Q: What does r2SCAN give for orthorhombic Ir2RhMg8 (Immm)?
A: The ε2 at 0.5 eV excluding the intraband (Drude) term is 64, the ε2 at 0.75 eV excluding the intraband (Drude) term is 41, the ε2 at 1 eV excluding the intraband (Drude) term is 30, the ε2 at 1.25 eV excluding the intraband (Drude) term is 25, the ε2 at 1.5 eV excluding the intraband (Drude) term is 22 and the ε2 at 2 eV excluding the intraband (Drude) term is 19.